## BiAg5F8 (I-4)
r2SCAN shifted to the HSE06 gap results
refractive index at long wavelengths: 1.88
electronic permittivity: 3.52
refractive index at 589 nm: 1.92
birefringence at long wavelengths: 0.015
birefringence at 589 nm: 0.019
Abbe number: 24

## Mg2GaSn3 (P4/mmm)
DFT (r2SCAN) results
plasma frequency: 9.00 eV
rms Fermi velocity: 13.0 ×10⁵ m/s
resistivity times mean free path: 8.22 ×10⁻¹⁶ Ω m²
lowest plasma frequency: 8.86 eV
highest plasma frequency: 9.26 eV
resistivity times mean free path along best axis: 8.11 ×10⁻¹⁶ Ω m²

## Ti2CrCu (P4/mmm)
DFT (r2SCAN) results
quadrupole coupling size (Cr): 10.5 MHz
highest NQR line (Cr): 5.27 MHz
field gradient Vzz (Cu): -2.23 ×10²¹ V/m²
field gradient's asymmetry (Cu): 0.00
quadrupole coupling size (Cu): 11.8 MHz
highest NQR line (Cu): 5.92 MHz

## C18H12BrN5O (P-1)
r2SCAN+rVV10 results
nearest neighbours (C–H): 1.08 Å
nearest neighbours (C–N): 1.15 Å
nearest neighbours (C–O): 1.22 Å
nearest neighbours (N–N): 1.29 Å
nearest neighbours (C–C): 1.38 Å
nearest neighbours (C–Br): 1.90 Å

## Pu3TlCs2O12 (C2/m)
DFT (r2SCAN) results
nearest neighbours (Pu–O): 1.79 Å
nearest neighbours (Tl–O): 2.01 Å
nearest neighbours (Cs–O): 3.15 Å

## ZnPd2La (R-3m)
DFT (r2SCAN) results
permittivity at 633 nm (ε1): -4.4
permittivity at 633 nm (ε2): 11

## AgRbTe (Pmma)
r2SCAN+rVV10 results
field gradient Vzz (Te): -26.7 ×10²¹ V/m²
field gradient's asymmetry (Te): 0.88

## AuMgBa2 (Amm2)
DFT (r2SCAN) results
wavelength (dip in reflectance): 450 nm
reflectance (dip in reflectance): 44 %

## Al2AuFe (P4/mmm)
DFT (r2SCAN) results
field gradient Vzz (Fe): -0.24 ×10²¹ V/m²
field gradient's asymmetry (Fe): 0.00
field gradient Vzz (Al): -0.97 ×10²¹ V/m²
field gradient's asymmetry (Al): 0.86
quadrupole coupling size (Al): 3.44 MHz
highest NQR line (Al): 0.931 MHz

## LiSO3F (lithium fluorosulfonate) (C2/m)
r2SCAN+rVV10 results
hole mass (at 2° from a): 8.2 m_e
hole mass (along b): 8.8 m_e
hole mass (at 2° from the normal to the ab plane): 19 m_e

## SnTaTi6 (Amm2)
DFT (r2SCAN) results
nearest neighbours (Ti–Ta): 2.85 Å
nearest neighbours (Ti–Ti): 2.86 Å
nearest neighbours (Ti–Sn): 2.89 Å

## CoNiRh (P21/m)
DFT (r2SCAN) results
plasma frequency: 5.42 eV
rms Fermi velocity: 3.76 ×10⁵ m/s
resistivity times mean free path: 7.64 ×10⁻¹⁶ Ω m²
lowest plasma frequency: 4.59 eV
highest plasma frequency: 6.31 eV
resistivity times mean free path along best axis: 5.43 ×10⁻¹⁶ Ω m²